First-principles data

According to LDA on r²SCAN+rVV10 geometries, (001)-oriented polar orthorhombic Hf$_{0.5}$Zr$_{0.5}$O$_2$ (space group Pca2_1) between short-circuited titanium-terminated TiN(111) electrodes (8 cation planes thick, ordered alloy, rock-salt TiN strained to fit the film, abrupt single-domain model, polarization counted from cubic fluorite, with La in place of all the outermost cations and 1/2 O removed for each outermost cation at its top interface, polarized away from the top interface) (remark: not checked against measurements; the film became distorted at an interface; the reference film became distorted at an interface) has an n-type Schottky barrier shift at the top interface with respect to the stoichiometric case of 0.78 eV.
At the PBEsol on r²SCAN+rVV10 geometries level, a slab of Pca2_1 Hf$_{0.5}$Zr$_{0.5}$O$_2$(001) in contact on both sides with the Si face of short-circuited CoSi$_2$(001) electrodes (8 cation planes thick, ordered alloy, fluorite-type CoSi2 strained to fit the film, abrupt single-domain model, polarization counted from cubic fluorite, with 1/2 O removed and 1/2 F added for each outermost cation at its top interface, polarized toward the top interface) (remark: not checked against measurements; the electrode is strained by up to 5.1%) shows an n-type Schottky barrier shift at the top interface with respect to the stoichiometric case of 0.30 eV.